According to hybrid DFT (HSE06), a thin film exposing the (10-10) face of RuZn2Si (about 10 Å thick (on the ordered crystal's own axes), with Co for the outermost Ru) has a work function of 4.26 eV.
According to DFT (r2SCAN), CoAgAl2(110) (space group Fm-3m, no. 225) (6.4 Å film) has a work function of 4.70 eV.
According to HSE06+D3(BJ), a 2D form of WMo2ReSe8 (space group Pm, no. 6) (3 layers) has a work function of 3.87 eV.
According to DFT (PBEsol), Sr2CoPtO6(100) (space group I4/m, no. 87) (7.9 Å film) has a work function of 5.16 eV.
According to DFT (r2SCAN), the (101) surface of Ti2Cr (space group I4/mmm) (14.5 Å film) has a work function of 3.49 eV.
According to MS2, a 2D form of HfTe2 (space group R-3m, no. 166) (2 layers) (remark: doubtful) has a work function of 4.89 eV.
According to BEEF-vdW, a thin film exposing the (110) face of PdCuZnAl (about 11 Å thick, with In for the outermost Al) has a work function of 4.65 eV.
At the r2SCAN+SOC level, TiTa4W5(110) (space group P4/mmm, no. 123) (6.8 Å film) shows a work function of 4.88 eV.
According to hybrid DFT (HSE06), V2Co2Au(100) (space group P4/mbm, no. 127) (10.2 Å film) has a work function of 4.11 eV.
At the DFT (r2SCAN) level, Zr2TaGe6(001) (space group C222, no. 21) (13.9 Å film) shows a work function of 3.65 eV.
At the HISS level, NiCu3(100) (space group I4/mmm, no. 139) (7.1 Å film) shows a work function of 4.51 eV.
At the optB86b-vdW level, the (11-20) surface of TiS (space group P63/mmc) (14.4 Å film) shows a work function of 4.01 eV.
According to DFT (PBEsol), ScNbB3(001) (space group Cmcm, no. 63) (6.2 Å film) has a work function of 3.80 eV.
According to HSEsol, CaCoMnGe2(100) (space group I-4m2, no. 119) (5.9 Å film) (remark: doubtful) has a work function of 3.74 eV.
According to DFT (r2SCAN), Ru2Al3(101) (space group I4/mmm, no. 139) (6.0 Å film) has a work function of 3.94 eV.
At the HSE12s level, Y2ScTe2(100) (space group P4/mbm, no. 127) (12.0 Å film) shows a work function of 3.49 eV.